First-principles data

When a neutral Si vacancy (next to 1 Co, 3 Ni and 6 Si) in V₂CoNi₂Si₄ (space group P3m1) (36-atom supercell) is calculated with PBEsol+DMFT, the largest lasting magnetic moment of any d shell in the paramagnetic regime is 1.294 μB and the maximum short-time (τ = 0) d-shell moment is 2.253 μB.